Calculated properties

Within r²SCAN, a Zn atom (bonded to 4 O; to 5 O without the defect; 3.43 Å from the defect) at an O vacancy (charge +2; the missing O was bonded to 1 Ga and 3 Zn; nearest metals Zn at 2.2 Å, Ga at 2.3 Å, Zn at 2.5 Å, Zn at 2.6 Å and Ga at 3.1 Å) in amorphous indium gallium zinc oxide with an atomic ratio of In:Ga:Zn = 1:3:6 (remark: such values missed their lab check; a learned potential made the glass; includes a lasting rearrangement of the glass) is found to have a ⁶⁷Zn quadrupole coupling C_Q (eQV_zz/h) of 21.2 MHz and a η (EFG) of 0.45. Within transition-state theory on ωB97M-V//r2SCAN+rVV10, the ligand transfer F* + HCOOH → HCOO* + HF, which hands HCOO to a top Al atom (originally bonded to 4 F and 2 O) on amorphous AlOF model (1.39 nm² surface cell) (remark: r2SCAN+rVV10 missed its lab check on barriers; a higher saddle may lie on the way; one site of one small amorphous model; other bonds change too; the barrier may be largely the molecule's release from another site; the products lie above the transition state; the starting site has a lower form) is found to have a log10 of the surface reaction rate constant in s⁻¹ at 150 °C, from the adsorbed state of -13.3, a log10 of the surface reaction rate constant in s⁻¹ at 250 °C, from the adsorbed state of -8.3 and a log10 of the surface reaction rate constant in s⁻¹ at 350 °C, from the adsorbed state of -4.9. Within r2SCAN+rVV10, a surface Hf atom (bonded to 6 O, and to Si of the adsorbate; 1.8 Å below the adsorbate-free surface's top heavy atom) beside intact adsorbed SiF2 on hydroxylated monoclinic HfO2(-111), with 2.3 terminal OH and 2.3 bridging OH per nm² (coverage 0.76 per nm²) is found to have a shortest Hf–O bond of 2.07 Å, a Hf-O bond length (max) of 2.26 Å and a length of the Hf-Si bond to the adsorbed species of 2.82 Å. Within HSE06, Co on C's site in 3C-SiC (space group F-43m) (charge +2, 1 unpaired electron, Co relaxed off the site, like an interstitial beside a vacancy) (remark: from a small supercell, whose images affect the defect strongly; rough, as a distortion around the defect is nearly unstable) is found to have a smallest eigenvalue of the on-site force-constant matrix of Co of 9.3 eV/Å², a middle eigenvalue of the on-site force-constant matrix of Co of 19.2 eV/Å² and a Co self-force constant along the stiffest principal axis of 22.8 eV/Å². An F atom (bonded to C; one of 2 alike) of intact adsorbed CF3 on bare TiN (100) substrate (surface coverage 0.86 nm⁻²) was studied in r2SCAN ΔSCF on r2SCAN+rVV10 geometries (remark: not checked against measurements; the hole is probably overscreened in this small cell), where its ΔBE(F 1s) vs. F bonded to H in HF(g) (adsorbate-free surface work function Φ added) equals -4.09 eV and its F 1s BE shift due to final-state effects, referenced to F bound to H in HF vapor (WF of the adsorbate-free surface added to the BE) equals -3.73 eV. SiHCl3(ads) → SiHCl2(ads) + Cl(ads) on MoSi2(112) (tetragonal, Si termination, I precoverage 5.6 nm⁻²) (surface cell area 1.24 nm²) was studied in harmonic transition-state theory on r2SCAN+rVV10//rev-vdW-DF2 (remark: the same calculation in rev-vdW-DF2 missed its lab check on clean surfaces' barriers; the surface itself rearranges; the layer rearranges into a higher form than its reference, and a lower one may exist; the barrier may be too high, as the path starts above the reactants' lowest state; the search may have missed a lower arrangement of the layer), where its log10(k_rev/s⁻¹) at 300 °C, per site at unit coverages equals -0.2. Within B3LYP-D4/C-PCM, the first transition state in the aqueous oxidation of the Si-As bond of SiH2(OH)-AsH2 (a cluster model of arsenic-doped silicon) by H2O2 with F⁻ (3 further explicit waters, etchant at 1 mol/L, its parts already together, multistep oxidation; at this point: Si-F forms) is found to have a r(Si–As_leaving) of 2.377 Å, an absolute value of the imaginary frequency of 96 1/cm, an internuclear distance of the nascent Si–F bond of 2.269 Å and an attack angle relative to the bond to the leaving group of 80 degrees. the gas-phase CuI···AlH(CH3)2 adduct formed prior to ligand exchange to CuH and Al(CH3)2I (singlet state) was studied in PW6B95-D3(BJ)//ωB97X-D3(BJ) (remark: not checked against measurements), where its enthalpy relative to the separated reactants at 298 K equals -131.1 kJ mol⁻¹. An added Br atom (bonded to 1 Si at 2.25 Å; 0.5 Å into the amorphous SiO2 from the Si0.75Ge0.25/SiO2 interface at the channel's upper face) at a Si dangling bond (backed by one Ge, one O and one Si) with added Br (charge 0; 0.2 Å into the Si0.75Ge0.25 from the Si0.75Ge0.25/SiO2 interface at the channel's upper face) in a stack of HfO2/SiO2 gate stack on Si0.75Ge0.25(001) biaxially strained to Si was studied in PBEsol ΔSCF on HSE06 geometries (remark: atoms' shifts narrowly missed their lab check; one small model of the interface; the alloy is an ordered stand-in), where its Br 3d5/2 line position on the binding-energy scale (Si0.75Ge0.25 VBM at zero, calibrated to one measured line) equals 69.22 eV. Within r2SCAN+rVV10, polar orthorhombic Hf0.25Zr0.75O2 (space group 29) with cation-site Ga at 6.25% and compensating O vacancies on 1.56% of the O sublattice (fully relaxed (zero stress), one Zr23Hf7Ga2O63 SQS realization, single ferroelectric domain, Voigt axes 1 ∥ long lattice vector and 3 ∥ P counted from fluorite) (remark: not checked against measurements) is found to have an elastic constant C44 of 73 GPa, an elastic constant C55 of 63 GPa and an elastic constant C66 of 102 GPa. Within ωB97M-V//ωB97X-D3(BJ), gaseous RhH(acac)(SH) (acac: acetylacetonate) is found to have a 2S+1 (ground state) of 1. Within r2SCAN+rVV10, an unsupported 6-cation-layer (100) slab cleaved from ferroelectric o-Hf0.5Zr0.5O2 (Pca21) (polar axis: c, cation order: alternating Hf/Zr planes, biaxial strain: +3%, adsorbates: none) (remark: the same calculation in HSE06 missed its lab check; it may have no barrier to the lower form; only metastable; the k-mesh can miss a band edge) is found to have an ionisation energy I from bulk E_v at the surface with positive bound charge of 7.26 eV. the gas-phase dissociative electron attachment e⁻ + YPhCl2 → YPhCl⁻ (rearranged) + Cl was studied in PBE0-D3(BJ)//ωB97X-D3(BJ) (remark: not checked against measurements), where its thermochemical threshold at 0 K equals 4.22 eV. Within r2SCAN+rVV10, a single Ta adatom on Ir(111) under 1.5% of biaxial tension (remark: this method missed its lab check on metal adatoms; the program warned about an electronic state) is found to have a ΔE_ads from the free atom (negative = exothermic) of -8.568 eV. An O atom (bonded to 2 In and 1 Ga; to 3 In and 1 Ga without the defect; 3.95 Å from the defect) at an O vacancy with one H 2.6 Å away (charge -1; as H on metal; the missing O was bonded to 2 In and 1 Ga; the metals nearest to the vacant site are In at 1.4 Å, In at 1.9 Å, Ga at 2.2 Å, In at 3.4 Å and In at 3.4 Å) in amorphous oxide of In and Ga in the atomic ratio 2:1 was studied in r²SCAN (remark: not checked against measurements; a learned potential made the glass; metals trap two of the electrons, and in HSE06 such forms are almost never as stable as charge +1; without the cell's charged background, about 0.2 eV higher per unit of positive charge; with the core hole its sign may differ), where its initial-state O 1s core-level shift (CLS) from the mean O binding energy in the defect-free film equals 0.17 eV and its O 1s binding energy shift in the initial-state approximation, relative to the same atom without the defect equals 0.11 eV. Within r²SCAN, Be on Ni's site in Ni2Al3 (space group P-3m1) is found to have a Be site moment, m(Be) of 0 Bohr magnetons, a trace of the relaxation volume tensor of 0.2 Å³, a d_min(Be-Al) of 2.38 Å and a d_min(Be-Ni) of 2.59 Å. layered hexagonal (held flat) GaN with Ca on 16.7% of the cation sites and Ti on 16.7% of the cation sites (clamped to the wurtzite phase's (0001) plane at +2% biaxial strain, one quasi-random Ga32Ca8Ti8N48 cell) was studied in HSE06 on r2SCAN+rVV10 geometries (remark: not checked against measurements), where its film energy relative to the wurtzite-type film equals 300.7 meV per formula unit. Within r²SCAN, a Ga atom (bonded to 4 O; 3.76 Å from the defect) at an O vacancy holding one H (charge -1; as H on metal; the missing O was bonded to 2 In and 1 Ga; nearest metals In at 1.9 Å, Ga at 1.9 Å, In at 2.4 Å, Zn at 2.6 Å and Zn at 3.3 Å) in amorphous indium gallium zinc oxide with an atomic ratio of In:Ga:Zn = 2:1:3 (remark: not checked against measurements; a learned potential made the glass; it may ionize in a larger cell; metals trap two of the electrons, and in HSE06 such forms are almost never as stable as charge +1; without the cell's charged background, about 0.2 eV higher per unit of positive charge; with the core hole its sign may differ) is found to have an initial-state Ga 1s core-level shift (CLS) from the mean Ga binding energy in the defect-free film of -0.20 eV and a Ga 1s binding energy shift in the initial-state approximation, relative to the same atom without the defect of -0.06 eV. Within LDA, polar orthorhombic HfO2 (space group 29) with cation-site Gd at 6.25% and compensating O vacancies on 1.56% of the O sublattice (lattice-matched to the polar phase's (111) plane under -1% biaxial strain, own minimum-energy orientation, cation disorder from a single Hf30Gd2O63 SQS) (remark: not checked against measurements) is found to have an energy difference from the polar Pca2_1 film, E − E_film(Pca2_1) of 0.0 meV per formula unit. The reaction Hf* + 4 F* + 4 Zn(C2H5)2(g) → Hf vacancy + Hf(C2H5)4(g) + 4 ZnF(C2H5)(g) at a top Hf atom (originally bonded to 6 F) on amorphous HfF4 model (1.39 nm² surface cell) was studied in HSE06-D3(BJ)//r2SCAN+rVV10 (remark: r2SCAN+rVV10 missed its lab check on which materials etch; one site of one small amorphous model), where its overall reaction energy, normalised to the number of atoms removed equals 7.54 eV. Pt(CH3)2(CO)2 + HBr → Pt(CH3)Br(CO)2 + CH4 (gas-phase protonolysis) was studied in CCSD(T)//ωB97X-D3(BJ) (remark: the same calculation in ωB97M-V missed its lab check on activation energies; its basis overbinds saddles with such heavy atoms, so the barrier is probably too low), where its activation enthalpy ΔH‡ at 298 K for the singlet pathway from isolated reactants equals 68.6 kJ mol⁻¹. Within HSE06, Pd at an interstitial site in ordered AlSb0.125As0.875 (space group F-43m) (ordered alloy) is found to have a d_min(Pd–As), q = +1 of 2.51 Å and a d_min(Pd–As), q = 0 of 2.56 Å. Mo_Al at the 60° 1/2⟨110⟩ dislocation in aluminum (space group Fm-3m) (dislocation with b = 1/2⟨110⟩ lying along ⟨110⟩ in the (111) slip plane, defect–image distance 8.5 Å along the line) was studied in GGA-PBEsol (remark: the same calculation in r2SCAN missed its lab check; only the best place tried, as it's hardly bound or is repelled), where its binding energy to the dislocation (positive = attractive) equals -0.01 eV. Ga on Mg's site next to Ga on Mg's site in MgO (space group Fm-3m) (charge 0, atom: Ga with 6 O at 2.23 to 2.39 Å, part of the defect) was studied in PBEsol ΔSCF on r2SCAN geometries (remark: such values missed their lab check, which had only other elements), where its ΔE_B(Ga 2p) relative to Ga_Mg (q = +1) equals -2.15 eV.